Compound & Symmetry & System & Method & Result \\
\hline
ordered BaSe$_{0.5}$Te$_{0.5}$ & P4/mmm & (1 1 0)-oriented surface, 10.1 Å film & HSE06 & mean nearest-neighbour (NN) spacing 3.340 angstrom; film thickness (nucleus to nucleus) 7.093 angstrom; shortest interatomic contact 3.223 angstrom \\
Cd$_{5}$ZnO$_{6}$ & C2/m & (0 1 0)-oriented surface, 4.9 Å film & r²SCAN & mean nearest-neighbour (NN) spacing 2.214 angstrom; film thickness (nucleus to nucleus) 3.167 angstrom; shortest interatomic contact 2.145 angstrom \\
CaPdAgSi$_{2}$ & - & (100)-oriented film, about 10 Å thick, with Au for the outermost Ag & GGA-PBEsol & mean nearest-neighbour (NN) spacing 2.545 angstrom; thickness between the outermost atoms 8.864 angstrom; distance from a substituted site to the nearest host atom in the film 2.424 angstrom \\
Sc$_{4}$HfCu$_{5}$ & P4/mmm & (1 0 1)-oriented surface, 9.4 Å film & r²SCAN & mean nearest-neighbour (NN) spacing 2.688 angstrom; film thickness (nucleus to nucleus) 8.498 angstrom; shortest interatomic contact 2.623 angstrom \\
BeZn$_{2}$Se$_{2}$Te & P3m1 & (11$\bar{2}$0)-oriented surface, 9.9 Å film & HSE06 & mean nearest-neighbour (NN) spacing 2.341 angstrom; film thickness (nucleus to nucleus) 8.352 angstrom; shortest interatomic contact 2.135 angstrom \\
CsCl-type LuCd & Pm-3m & (110) surface, 7.7 Å film & r²SCAN & mean nearest-neighbour (NN) spacing 3.150 angstrom; film thickness (nucleus to nucleus) 5.146 angstrom; shortest interatomic contact 3.148 angstrom \\
V5Ru6Zn & Cmmm & (010) surface, 18.9 Å film & r²SCAN & mean nearest-neighbour (NN) spacing 2.522 angstrom; film thickness (nucleus to nucleus) 17.12 angstrom; shortest interatomic contact 2.399 angstrom \\
ZnTiO$_{3}$ & Cmc2$_{1}$ & (0 1 0)-oriented surface, 13.7 Å film & HSE06 & mean nearest-neighbour (NN) spacing 1.887 angstrom; film thickness (nucleus to nucleus) 11.84 angstrom; shortest interatomic contact 1.844 angstrom \\